[ωB97X-D3(BJ)] gas-phase silylation Ir(EtCp)(cod) + SiH4 → Ir(SiH3)(cod) + EtCpH, EtCpH: 1-ethylcyclopentadiene, cod: 1,5-cyclooctadiene: Ir-Si bond length in the first product (bond formed by the reaction) = 2.38 Å, BO_Mayer(Ir–Si) of the new bond in product 1 = 0.93, first product's Hirshfeld charge on iridium = 0.15 e, interatomic distance R(H-C) of the newly created bond in the second product = 1.11 Å, H–C Mayer bond order in the second product (new bond) = 0.92
[ωB97X-D3(BJ)] gaseous Ir(SiH3)(CO)3⁺, doublet, cation of: tricarbonyl(silyl)iridium: Ir–Si interatomic distance = 2.391 Å, distance between the central Ir atom and a coordinating C atom = 1.965 Å, smallest C–Ir–C bond angle = 96 deg, widest angle at iridium between two Ir–C bonds = 167 deg, smallest carbon–iridium–silicon angle = 87 deg, max. bond angle C-Ir-Si = 101 deg
[ωB97X-D3(BJ)] gaseous Ir(SiH3)(CO)4⁺, doublet, cation of: tetracarbonyl(silyl)iridium: Ir–Si interatomic distance = 2.447 Å, distance between the central Ir atom and a coordinating C atom = 1.968 Å, smallest C–Ir–C bond angle = 90 deg, widest angle at iridium between two Ir–C bonds = 179 deg, smallest carbon–iridium–silicon angle = 90 deg, max. bond angle C-Ir-Si = 95 deg